Q: What does r²SCAN give for AgMgSnZn (space group F$\bar{4}$3m, cubic)?
A: The calculated band gap is 0.0 eV.

Q: What does PBE0+D3(BJ)-ATM give for 51R-carborundum (space group R3m, rhombohedral)?
A: The calculated smallest direct gap is 4.852 eV.
Experiment gives SiC (3C, F-43m) a smallest direct gap of 6.0 eV (298 K).

Task: estimate the LDA result for AlO$_{2}$Pb (space group P6$_{3}$/mmc, hexagonal).
Answer: density of states within about 0.2 eV of the Fermi level 0.265 states/eV per atom

Task: estimate the GGA-PBEsol result for Ni2Ge (space group P63/mmc).
Answer: formation energy -0.3 eV per atom
In experiments on Ni2Ge (Pnma), the formation enthalpy is -110.1 kJ/mol.

Task: estimate the SevenNet-0 (machine-learned potential) result for Cu$_{4}$Ga$_{4}$NiPd (space group P4mm, tetragonal) (remark: doubtful: it relaxed to a cell whose proportions differ from the given one's by over 8%).
Answer: lowest optical phonon at the zone centre (negative if imaginary) 39.94 cm⁻¹

Q: What does PET-OMat-S (machine-learned potential) give for N$_{6}$Nb$_{5}$Ta (space group Pmm2, orthorhombic) (-1% isotropic strain within the (100) plane)?
A: The volume is 11 Å³ per atom.

Task: estimate the GFN1-xTB (tight binding) result for Al$_{3}$As$_{2}$P (space group P3m1, trigonal) (remark: without LO-TO splitting).
Answer: highest zone-center phonon frequency 408 cm⁻¹

Task: estimate the PET-MAD-S 1.6 (machine-learned potential) result for C$_{7}$Ta$_{4}$V$_{3}$ (space group R$\bar{3}$m, rhombohedral).
Answer: shear modulus (Hill average) 157.3 GPa, Young's modulus (Hill average) 387.7 GPa, elastic constant C11 446.7 GPa, elastic constant C12 123.6 GPa, elastic constant C13 164.6 GPa and elastic constant C33 372.7 GPa

Q: What does RPBE give for Ba$_{2}$CoHgO$_{4}$ (space group P4/mmm, tetragonal)?
A: The net magnetic moment is 0.2 μB per atom.

Q: What does GGA-PBE give for ZrWGe4 (space group P2) (+1.5% biaxial strain in the (001) plane)?
A: The longest distance from W to its first shell of neighbours is 2.964 Å and the strain normal to the (001) plane is -0.717 %.

Task: estimate the LDA result for Ca3HfCAs2 (space group P-6m2) (remark: doubtful: it includes the strain energy of another functional's geometry).
Answer: formation energy -0.5 eV per atom

Q: What does rigid-ion Morse (force field) give for ordered Sn$_{0.5}$Ge$_{0.5}$O$_{2}$ (space group Cmmm, orthorhombic) (uniaxial strain ∥ [100]: +0.8%) (remark: without LO-TO splitting)?
A: The highest zone-center phonon frequency is 911 cm⁻¹.

Task: estimate the GGA-PBE result for trigonal BaSi2 (space group P-3m1) (-4.5% biaxial strain in the (0001) plane).
Answer: lowest optical phonon at the zone centre (negative if imaginary) 135.2 cm⁻¹

Q: What does EAM (force field) give for Fe$_{4}$Ni$_{3}$Pt (space group C2/m, monoclinic)?
A: The volume is 11 Å³ per atom.

Q: What does PBE0 give for MgO$_{2}$Sn (space group P4/nmm, tetragonal)?
A: The calculated smallest direct gap is 3.491 eV.

Q: What does SevenNet-0 (machine-learned potential) give for Nb3MoCo12 (space group P4/mmm)?
A: The lowest optical phonon at the zone centre (negative if imaginary) is 87.81 cm⁻¹.